## Ce3Pt3InSn2 in Amm2
r²SCAN results
unsigned on-site spin magnetic moment (Ce, w/ SOC): 0.91 μ_B

## VSb2 in C2/m
r²SCAN results
unsigned on-site spin magnetic moment (V, w/ SOC): 0.69 μ_B

## Ti4Co2Pt3 in P-3m1
r²SCAN results
unsigned on-site spin magnetic moment (Co, w/ SOC): 1.75 μ_B
net spin moment with SOC: 3.78 μB per formula unit

## PuOBr in P4/nmm
r2SCAN+U results
unsigned on-site spin magnetic moment (Pu, w/ SOC): 4.17 μ_B
net spin moment with SOC: 4.84 μB per formula unit

## NpAm2O6 in P-3m1
r2SCAN+U results
unsigned on-site spin magnetic moment (Np, w/ SOC): 2.41 μ_B
unsigned on-site spin magnetic moment (Am, w/ SOC): 4.69 μ_B
unsigned on-site spin magnetic moment (O, w/ SOC): 0.10 μ_B
net spin moment with SOC: 12.55 μB per formula unit

## Ce2Ir5B4 in Fmmm
r²SCAN results
unsigned on-site spin magnetic moment (Ce, w/ SOC): 0.86 μ_B
net spin moment with SOC: 2.01 μB per formula unit

## Fe4Ni5Pt in C2/m
r²SCAN results
unsigned on-site spin magnetic moment (Ni, w/ SOC): 0.82 μ_B
unsigned on-site spin magnetic moment (Pt, w/ SOC): 0.37 μ_B
net spin moment with SOC: 15.89 μB per formula unit

## AmSI in R-3m
r2SCAN+rVV10 results
unsigned on-site spin magnetic moment (Am, w/ SOC): 5.64 μ_B
net spin moment with SOC: 5.85 μB per formula unit

## HgCd2AuO4 in C2/m
r²SCAN results
unsigned on-site spin magnetic moment (Au, w/ SOC): 0.18 μ_B

## Tl2Pb3PaSe6 in C2/m
r2SCAN+rVV10 results
unsigned on-site spin magnetic moment (Pa, w/ SOC): 0.86 μ_B
net spin moment with SOC: 0.89 μB per formula unit

## AmBrF in P4/nmm
r²SCAN results
unsigned on-site spin magnetic moment (Am, w/ SOC): 6.15 μ_B

## CsInNpSe3 in P2_1/m
r2SCAN+rVV10 results
unsigned on-site spin magnetic moment (Np, w/ SOC): 3.34 μ_B
net spin moment with SOC: 3.50 μB per formula unit

## Li2CaNpF8 in C2
r2SCAN+U results
unsigned on-site spin magnetic moment (Np, w/ SOC): 2.49 μ_B
net spin moment with SOC: 2.87 μB per formula unit

## KBeCmF6 in P21/m
r²SCAN results
magnitude of the Cm spin magnetic moment with spin-orbit coupling: 6.27 μ_B

## Na2TlPuCl8 in P2/m
r2SCAN+U results
unsigned on-site spin magnetic moment (Pu, w/ SOC): 4.52 μ_B

## W2MoMn5B2 in P4/mbm
r²SCAN results
unsigned on-site spin magnetic moment (Mo, w/ SOC): 0.66 μ_B

## Lu2Cu(SO4)2(TeO3)2 in P-1
r²SCAN results
unsigned on-site spin magnetic moment (Cu, w/ SOC): 0.69 μ_B

## NaGdTeS in R3m
r2SCAN+rVV10 results
unsigned on-site spin magnetic moment (Gd, w/ SOC): 6.95 μ_B

## Tl4VF7 in C2/m
r2SCAN+U results
unsigned on-site spin magnetic moment (V, w/ SOC): 1.52 μ_B

## Hf2Co2Si in Cmmm
r²SCAN results
unsigned on-site spin magnetic moment (Co, w/ SOC): 0.92 μ_B

## RuRh4Pt4 in I4/mmm
r²SCAN results
unsigned on-site spin magnetic moment (Ru, w/ SOC): 0.93 μ_B
unsigned on-site spin magnetic moment (Rh, w/ SOC): 0.32 μ_B
unsigned on-site spin magnetic moment (Pt, w/ SOC): 0.13 μ_B
net spin moment with SOC: 2.69 μB per formula unit

## CuMnTeSe in R3m
r2SCAN+rVV10 results
unsigned on-site spin magnetic moment (Mn, w/ SOC): 4.14 μ_B

## NpHfS4 in C2/m
r2SCAN+rVV10 results
unsigned on-site spin magnetic moment (Np, w/ SOC): 2.75 μ_B

## Ba2CaNpO6 in P2_1/c
r2SCAN+U results
unsigned on-site spin magnetic moment (Np, w/ SOC): 0.98 μ_B

## MnNpF6 in Fm-3m
r2SCAN+U results
unsigned on-site spin magnetic moment (Mn, w/ SOC): 4.24 μ_B
unsigned on-site spin magnetic moment (Np, w/ SOC): 2.52 μ_B
net spin moment with SOC: 7.87 μB per formula unit

## Fr2Cu2F7 in C2/m
r²SCAN results
unsigned on-site spin magnetic moment (Cu, w/ SOC): 0.38 μ_B
net spin moment with SOC: 1.00 μB per formula unit

## KSrPuBr6 in P-31c
r2SCAN+rVV10 results
unsigned on-site spin magnetic moment (Pu, w/ SOC): 4.64 μ_B
net spin moment with SOC: 4.86 μB per formula unit

## Na2PbUSe4 in P2/m
r2SCAN+rVV10 results
unsigned on-site spin magnetic moment (U, w/ SOC): 1.89 μ_B

## Fr2CuCrSe4 in Fddd
r2SCAN+rVV10 results
unsigned on-site spin magnetic moment (Cr, w/ SOC): 1.62 μ_B
net spin moment with SOC: 1.02 μB per formula unit

## half-Heusler UPtSn
r²SCAN results
unsigned on-site spin magnetic moment (U, w/ SOC): 1.86 μ_B

## RbRhTeO6 in P312
r²SCAN results
unsigned on-site spin magnetic moment (Rh, w/ SOC): 0.86 μ_B

## U4CoGa12 in Im-3m
r²SCAN results
unsigned on-site spin magnetic moment (U, w/ SOC): 2.13 μ_B